clean Mo(110) compared with amorphous SiO₂ with an OH density of 4.1 nm⁻², initial uptake of MoCl5 after the inhibitor 1-hexyne (100 Pa; a layer with a one-molecule gap in each cell wherever it stays), precursor pressure at the surface 10 Pa / transition-state theory on rev-vdW-DF2//r2SCAN+rVV10 (no better than guessing on published processes) (remark: this method missed its lab check on sticking probabilities; first steps on ideal surfaces, not a film's selectivity; one patch of a glass that a learned potential made; the slab has a lower form; this approach missed its lab check on selectivity; uptake on Mo(110) is rough; uptake on SiO2 may be too low) / log10[uptake rate on Mo(110) / uptake rate on SiO₂] at 250 °C: -2.1 / log10[uptake rate on Mo(110) / uptake rate on SiO₂] at 400 °C: -2.4